{"formula": "amorphous-phase In2O3", "case": "O atom (bonded to 4 In; 3.20 Å from the defect) at an O vacancy holding one H (charge +1; as H on metal; the missing O was bonded to 4 In; nearest metals In at 1.8 Å, In at 2.6 Å, In at 2.6 Å, In at 3.6 Å and In at 3.6 Å)", "xc": "r²SCAN", "remark": "not checked against measurements; a learned potential made the glass; includes a lasting rearrangement of the glass; without the cell's charged background, about 0.2 eV higher per unit of positive charge; with the core hole its sign may differ", "initial-state oxygen 1s core-electron binding energy minus its mean value in the film without defects [eV]": -0.12, "initial-state ΔBE(O 1s) vs. the same atom without the defect [eV]": -0.02}
{"formula": "amorphous In-Ga-Zn oxide (In:Ga:Zn = 2:1:1)", "case": "O atom (bonded to 2 In and 1 Ga; 1.84 Å from the defect) at an O vacancy holding two H (charge +2; as one H on metal and a hydroxyl; the missing O was bonded to 3 In; nearest metals In at 1.9 Å, In at 2.1 Å, In at 2.3 Å, In at 3.1 Å and Ga at 3.3 Å)", "xc": "r²SCAN", "remark": "not checked against measurements; a learned potential made the glass; without the cell's charged background, about 0.2 eV higher per unit of positive charge; with the core hole its sign may differ", "initial-state oxygen 1s core-electron binding energy minus its mean value in the film without defects [eV]": 0.12, "initial-state ΔBE(O 1s) vs. the same atom without the defect [eV]": 0.23}
{"formula": "amorphous phase of In-Ga-Zn-O with 2:2:1 cation stoichiometry", "case": "O atom (bonded to 1 In and 2 Ga; 2.54 Å from the defect) at interstitial H (charge -1; as a hydroxyl; nearest metals In at 2.6 Å, In at 2.6 Å, In at 2.8 Å, Zn at 3.1 Å and In at 3.2 Å)", "xc": "r²SCAN", "remark": "not checked against measurements; a learned potential made the glass; metals trap two of the electrons, and in HSE06 such forms are almost never as stable as charge +1; includes a lasting rearrangement of the glass; without the cell's charged background, about 0.2 eV higher per unit of positive charge; with the core hole its sign may differ", "initial-state oxygen 1s core-electron binding energy minus its mean value in the film without defects [eV]": 0.23, "initial-state ΔBE(O 1s) vs. the same atom without the defect [eV]": -0.21}
{"formula": "amorphous In-Ga-Zn oxide (In:Ga:Zn = 1:1:4)", "case": "O atom (bonded to 1 In and 3 Zn; 3.90 Å from the defect) at interstitial H (charge -1; as H on metal; nearest metals In at 1.8 Å, In at 2.0 Å, Zn at 3.0 Å, Zn at 3.0 Å and Zn at 3.2 Å)", "xc": "r²SCAN", "remark": "not checked against measurements; a learned potential made the glass; usually not the lowest form at this charge; includes a lasting rearrangement of the glass; without the cell's charged background, about 0.2 eV higher per unit of positive charge; with the core hole its sign may differ", "initial-state oxygen 1s core-electron binding energy minus its mean value in the film without defects [eV]": 0.05, "initial-state ΔBE(O 1s) vs. the same atom without the defect [eV]": 0.07}
{"formula": "amorphous In-Ga oxide (In:Ga = 3:1)", "case": "O atom (bonded to 3 In and 1 Ga; 2.83 Å from the defect) at interstitial H (charge -1; as H on metal; nearest metals Ga at 1.5 Å, Ga at 3.0 Å, In at 3.0 Å, Ga at 3.1 Å and Ga at 3.2 Å)", "xc": "r²SCAN", "remark": "not checked against measurements; a learned potential made the glass; usually not the lowest form at this charge; without the cell's charged background, about 0.2 eV higher per unit of positive charge; with the core hole its sign may differ", "initial-state oxygen 1s core-electron binding energy minus its mean value in the film without defects [eV]": 0.35, "initial-state ΔBE(O 1s) vs. the same atom without the defect [eV]": -0.08}
{"formula": "amorphous InGaZnO4 (cooled at 270 K/ps)", "case": "O atom (bonded to 1 In, 1 Ga and 2 Zn; 3.64 Å from the defect) at interstitial H (charge -1; as a hydroxyl; nearest metals Ga at 2.4 Å, In at 2.6 Å, In at 2.6 Å, Zn at 3.0 Å and Ga at 3.2 Å)", "xc": "r²SCAN", "remark": "not checked against measurements; a learned potential made the glass; it may ionize in a larger cell; metals trap two of the electrons, and in HSE06 such forms are almost never as stable as charge +1; includes a lasting rearrangement of the glass; without the cell's charged background, about 0.2 eV higher per unit of positive charge; with the core hole its sign may differ", "initial-state oxygen 1s core-electron binding energy minus its mean value in the film without defects [eV]": 0.12, "initial-state ΔBE(O 1s) vs. the same atom without the defect [eV]": 0.16}
{"formula": "amorphous Ga-Zn-O with Ga:Zn = 2:1", "case": "O atom (bonded to 3 Ga and 1 Zn; 2.74 Å from the defect) at interstitial H (charge +1; as a hydroxyl; nearest metals Zn at 2.2 Å, Zn at 2.4 Å, Zn at 2.5 Å, Ga at 2.7 Å and Zn at 2.9 Å)", "xc": "r²SCAN", "remark": "not checked against measurements; a learned potential made the glass; without the cell's charged background, about 0.2 eV higher per unit of positive charge; with the core hole its sign may differ", "initial-state oxygen 1s core-electron binding energy minus its mean value in the film without defects [eV]": -0.38, "initial-state ΔBE(O 1s) vs. the same atom without the defect [eV]": 0.11}
{"formula": "amorphous phase of In-Ga-Zn-O with 4:1:1 cation stoichiometry", "case": "O atom (bonded to 2 In and 2 Ga; 3.29 Å from the defect) at interstitial H (charge -1; as H on metal; nearest metals In at 1.8 Å, In at 2.1 Å, Zn at 2.2 Å, Zn at 2.8 Å and Ga at 3.0 Å)", "xc": "r²SCAN", "remark": "not checked against measurements; a learned potential made the glass; the structure isn't a minimum in HSE06; usually not the lowest form at this charge; without the cell's charged background, about 0.2 eV higher per unit of positive charge; with the core hole its sign may differ", "initial-state oxygen 1s core-electron binding energy minus its mean value in the film without defects [eV]": 0.48, "initial-state ΔBE(O 1s) vs. the same atom without the defect [eV]": 0.06}
{"formula": "amorphous phase of In-Ga-Zn-O with 1:3:2 cation stoichiometry", "case": "O atom (bonded to 2 Ga and 1 Zn; 3.14 Å from the defect) at an O vacancy holding two H (charge 0; as two H on metals; the missing O was bonded to 2 In and 1 Ga; nearest metals In at 1.8 Å, Ga at 1.8 Å, In at 2.3 Å, Ga at 3.1 Å and Ga at 3.2 Å)", "xc": "r²SCAN", "remark": "not checked against measurements; a learned potential made the glass; with the core hole its sign may differ", "initial-state oxygen 1s core-electron binding energy minus its mean value in the film without defects [eV]": 0.35, "initial-state ΔBE(O 1s) vs. the same atom without the defect [eV]": 0.01}
{"formula": "amorphous In-Zn-O with In:Zn = 1:3", "case": "O atom (bonded to 4 Zn; 2.57 Å from the defect) at interstitial H (charge -1; as a hydroxyl; nearest metals Zn at 2.3 Å, Zn at 2.5 Å, Zn at 2.6 Å, In at 2.7 Å and Zn at 3.0 Å)", "xc": "r²SCAN", "remark": "not checked against measurements; a learned potential made the glass; it may ionize in a larger cell; metals trap two of the electrons, and in HSE06 such forms are almost never as stable as charge +1; without the cell's charged background, about 0.2 eV higher per unit of positive charge; with the core hole its sign may differ", "initial-state oxygen 1s core-electron binding energy minus its mean value in the film without defects [eV]": -0.13, "initial-state ΔBE(O 1s) vs. the same atom without the defect [eV]": 0.02}
{"formula": "amorphous In-Ga-Zn oxide (In:Ga:Zn = 10:1:1)", "case": "O atom (bonded to 3 In; 3.22 Å from the defect) at interstitial H (charge +1; as a hydroxyl; nearest metals In at 2.5 Å, In at 2.7 Å, Ga at 2.7 Å, In at 2.8 Å and In at 2.9 Å)", "xc": "r²SCAN", "remark": "not checked against measurements; a learned potential made the glass; includes a lasting rearrangement of the glass; without the cell's charged background, about 0.2 eV higher per unit of positive charge; with the core hole its sign may differ", "initial-state oxygen 1s core-electron binding energy minus its mean value in the film without defects [eV]": 0.28, "initial-state ΔBE(O 1s) vs. the same atom without the defect [eV]": 0.55}
{"formula": "amorphous-phase Ga2O3", "case": "O atom (bonded to 2 Ga; 3.03 Å from the defect) at an O vacancy holding two H (charge +2; as one H on metal and a hydroxyl; the missing O was bonded to 4 Ga; nearest metals Ga at 1.8 Å, Ga at 2.1 Å, Ga at 2.2 Å, Ga at 2.4 Å and Ga at 3.3 Å)", "xc": "r²SCAN", "remark": "not checked against measurements; a learned potential made the glass; without the cell's charged background, about 0.2 eV higher per unit of positive charge; with the core hole its sign may differ", "initial-state oxygen 1s core-electron binding energy minus its mean value in the film without defects [eV]": -0.53, "initial-state ΔBE(O 1s) vs. the same atom without the defect [eV]": -0.06}